Computed values

compound  space group  system  method  remark  substitution energy [eV]
K-Au-Bi compound K₂AuBi  Cmcm, no. 63  Si_{Bi} center, substituted fraction x = 1/8  PET-OMat-S (machine-learned potential)  -  1.05
La₂C₂N₄O  C2/c, no. 15  P_{O} center, substituted fraction x = 1/6  SevenNet-0+D3(BJ) (machine-learned potential)  -  6.60
Zr-Zn-In-Al compound ZrZnInAl  Pmmm, no. 47  Li_{Zn} center, substituted fraction x = 1/8  DFT-LDA  doubtful: it includes the strain energy of another functional's geometry  0.01
Sc2IrO6  P42/mnm  Sr substituting for Sc, 1 in 8  vdW-DF-cx  doubtful: it includes the strain energy of another functional's geometry  4.04
Ba₃Si₂As₄  C2/c, no. 15  Sb_{As} center (next to 2 Si), substituted fraction x = 1/16  r2SCAN+rVV10  doubtful: it includes the strain energy of another functional's geometry  0.63
A15 Mo3Ge  Pm-3n  Ni substituting for Ge, 1 in 8  DFT-LDA  doubtful: it includes the strain energy of another functional's geometry  0.47
Al₃C (aluminum carbide)  R-3m, no. 166  Si_{Al} center (12-fold site), substituted fraction x = 1/21  hybrid DFT (HSE06)  doubtful: it includes the strain energy of another functional's geometry  0.29
BaIn₂Sb (barium indium antimonide)  P4mm, no. 99  Sn_{In} center, substituted fraction x = 1/16  MACE-MPA-0 (machine-learned potential)  -  0.09
LaLuO3  Pnma  Ba substituting for La, 1 in 8  PET-OMat-S (machine-learned potential)  -  3.05
Hf₂TiTe₆ (hafnium titanium telluride)  P-3m1, no. 164  I_{Te} center (site 1 of 3), substituted fraction x = 1/24  DFT (r2SCAN)  doubtful: it includes the strain energy of another functional's geometry  -0.09
In₄P₃As  Pmm2, no. 25  Se_{As} center, substituted fraction x = 1/4  TPSS  doubtful: it includes the strain energy of another functional's geometry  0.13
Bi3InSe6  Cmc21  Sn substituting for In, 1 in 4  hybrid DFT (HSE06)  -  1.09
LiAlMo₂O₈ (lithium aluminum molybdate)  P-1, no. 2  W_{Mo} center (site 1 of 2), substituted fraction x = 1/8  SCAN+rVV10  doubtful: it includes the strain energy of another functional's geometry  -0.38
Mg₃HgSe₄ (magnesium mercury selenide)  Pmn2₁, no. 31  Ag_{Hg} center, substituted fraction x = 1/4  rSCAN  doubtful: it includes the strain energy of another functional's geometry  1.31
Y₂Pd₄GaGe₃ (yttrium palladium gallium germanide)  C222, no. 21  Bi_{Ge} center (4-fold site), substituted fraction x = 1/9  DFT (r2SCAN)  -  1.09
SrRu₂SiP  I4mm, no. 107  Co_{Ru} center, substituted fraction x = 1/10  vdW-DF2  doubtful: it includes the strain energy of another functional's geometry  0.28